Q: What does DFT (r2SCAN) give for LiCa7Ge3H3 (Pnma)?
A: The effective mass of electrons along the crystallographic a axis is 0.48 mₑ, the me* along b is 1.2 mₑ and the electron effective mass along [001] is 1.2 mₑ.

Q: What does DFT (r2SCAN) give for Tl3MoO3F3 (R3)?
A: The effective mass of conduction electrons within the a–b plane is 2.8 mₑ and the electron effective mass along [001] is 3.6 mₑ.

Q: What does DFT (r2SCAN) give for VPaLiS4 (Imma)?
A: The me* along b is 3.4 mₑ, the effective mass of electrons along the crystallographic a axis is 5.0 mₑ and the electron effective mass along [001] is 44 mₑ.

Q: What does DFT (r2SCAN) give for karrooite (Ti2MgO5)?
A: The effective mass of electrons along the crystallographic a axis is 0.98 mₑ and the electron effective mass along [001] is 2.8 mₑ.